Simulation summary

compound; space group; theory; remark; mixing enthalpy with respect to P-62m K3B2Ta3O12 and P-62m K3B2Nb3O12 [meV per atom]
K3B2TaNb2O12; Amm2; PBE; doubtful: it includes the strain energy of another functional's geometry; -0.206